Simulation summary

1. LaNi (Cmcm, orthorhombic): r2SCAN shear modulus 13.0 GPa, Young's modulus 36.1 GPa, Poisson ratio 0.39, density 7.21 g/cm³, hydrostatic bulk modulus 51.7 GPa, universal anisotropy index 1.7
2. CrAl (P4/nmm, tetragonal): r2SCAN magnetic moment 0.0 μB per atom
3. Ba<sub>2</sub>BiSbO<sub>6</sub> (Fm-3m, cubic): r2SCAN shifted to the HSE06 gap refractive index at long wavelengths 2.15, electronic permittivity 4.61, refractive index at 589 nm 2.23, Abbe number 19, onset of direct absorption at 1 per μm 4.02 eV, calculated onset above band gap 1.30 eV
4. Sr5La3Mn4W4O24 (P1): r2SCAN+U magnetisation 0.38 T
5. CsRbNaF3 (P21/m): r2SCAN + spin-orbit coupling r2SCAN gap with the coupling 6.33 eV
6. wurtz-kesterite Ag<sub>2</sub>FeSiS<sub>4</sub>: r2SCAN elastic constant (C44) 16.1 GPa, elastic constant (C55) 18.0 GPa, elastic constant (C66) 14.9 GPa, elastic constant (C15) 1.7 GPa, elastic constant (C25) 0.1 GPa, elastic constant (C35) 1.6 GPa
7. K7Ta(SO4)6 (R-3): r2SCAN elastic constant (C11) 48.4 GPa, elastic constant (C12) 17.8 GPa, elastic constant (C13) 19.4 GPa, elastic constant (C33) 36.3 GPa, elastic constant (C44) 19.9 GPa, elastic constant (C14) -2.6 GPa
8. AuMo<sub>6</sub>Se<sub>6</sub> (C2/m, monoclinic): r2SCAN+rVV10 calculated band gap with spin-orbit coupling 0.00 eV
9. Bi<sub>2</sub>AuF<sub>12</sub> (P-1, triclinic): r2SCAN+rVV10 hole mass (at 8° from the normal to the bc plane) 20 m_e
10. CaAgTi(PO<sub>4</sub>)<sub>3</sub> (R3c, rhombohedral): r2SCAN distance to the next valence band of its spin 0.00 eV
11. Rb<sub>2</sub>PbHf<sub>3</sub>O<sub>8</sub> (R3m, rhombohedral): r2SCAN formation energy -2.9 eV per atom
12. Cs<sub>3</sub>Mn<sub>3</sub>V<sub>4</sub>O<sub>16</sub> (P-1, triclinic): r2SCAN+U energy above hull 0.0 meV/atom, density 3.89 g/cm³
13. SrY2Au2 (P4/mbm): r2SCAN volume 27 Å³ per atom
14. Sc<sub>4</sub>GaS<sub>3</sub> (I4/mmm, tetragonal): r2SCAN mean Bader charge (Sc) 1.61 e, mean Bader charge (Ga) -1.78 e, mean Bader charge (S) -1.55 e
15. La<sub>2</sub>Rh<sub>4</sub>IrB<sub>4</sub> (Fmmm, orthorhombic): r2SCAN nearest neighbours (Rh–B) 2.13 Å, nearest neighbours (Ir–B) 2.19 Å, nearest neighbours (La–B) 3.05 Å
16. SrMg<sub>22</sub>Zn<sub>6</sub> (Fm-3m, cubic): r2SCAN permittivity at 633 nm (ε1) -24, permittivity at 633 nm (ε2) 17
17. YNi<sub>4</sub>Ge (Cmmm, orthorhombic): r2SCAN states at the Fermi level 0.65 per eV per atom
18. MgZnSn<sub>2</sub>As<sub>4</sub> (I-4, tetragonal): r2SCAN+rVV10 electron mass (in the ab plane) 0.064 m_e, electron mass (along c) 0.064 m_e
19. Nd<sub>2</sub>Co<sub>3</sub>Al<sub>9</sub> (Cmcm, orthorhombic): r2SCAN nearest neighbours (Co–Al) 2.51 Å, nearest neighbours (Nd–Al) 3.00 Å
20. KMnBrCl<sub>2</sub> (P4/mmm, tetragonal): r2SCAN+U+rVV10 mean Bader charge (K) 0.89 e, mean Bader charge (Mn) 1.44 e, mean Bader charge (Br) -0.75 e, mean Bader charge (Cl) -0.79 e
21. CuZnP4O12 (C2/c): HSE06 sizes of the largest moments within atomic spheres (Cu) 0.82 μB
22. Pt5InSi (P4/mmm): r2SCAN electrons per atom (filled shells, Si 3p) 2.8, band centre from the Fermi level (filled shells, Si 3p) -4.91 eV
23. La<sub>2</sub>AgGa<sub>7</sub> (P-4m2, tetragonal): r2SCAN electrons per atom (filled shells, La 5d) 2.1, band centre from the Fermi level (filled shells, La 5d) -2.75 eV, electrons per atom (filled shells, La 4f) 0.2, band centre from the Fermi level (filled shells, La 4f) -1.68 eV, electrons per atom (filled shells, Ag 4d) 9.7, band centre from the Fermi level (filled shells, Ag 4d) -5.60 eV
24. Au<sub>6</sub>InSb (P4/mmm, tetragonal): r2SCAN mean interband ε2 from 800 to 2500 nm 57